compound  space group  case  theory  remark  result
Ge1 O5 Sc2  C2/c  -  AM05  doubtful  mh* (harmonic average over directions) 2.768 m₀
Ag2CaI4  C2/m  -  vdW-DF  -  mh* (harmonic average over directions) 0.660 m₀
RhC6N6H3  P-31m  +2.4% biaxial strain in the (0001) plane  DFT-r2SCAN  -  mh* (harmonic average over directions) 2.913 m₀; E_strain 0.780 meV/atom; average of the two in-plane principal stresses (tension taken as positive) 0.378 GPa
CH3Cl  P21/c  -  rVV10  doubtful  mh* (harmonic average over directions) 3.249 m₀
Al2 As3 Ga2 P1  P3m1  uniaxially strained by -1% along [0001]  SCAN  -  mh* (harmonic average over directions) 0.224 m₀; E_strain 1.559 meV/atom; uniaxial stress (tension positive) -1.612 GPa
C10H6Cl2N2S2  P-1  at 2 gigapascals  r2SCAN+D3(BJ)  -  mh* (harmonic average over directions) 3.893 m₀
Au2 K2 Te4 Zr1  C2  -  DFT-PBEsol  doubtful: the gap is so narrow that the bands may be inverted  mh* (harmonic average over directions) 0.459 m₀
4H-germanium carbide  P63mc  uniaxial ε_[0001] = -4.5%, ε⊥ = 0  GFN1-xTB (tight binding)  -  mh* (harmonic average over directions) 0.542 m₀; E_strain 30.14 meV/atom; uniaxial stress (tension positive) -17.94 GPa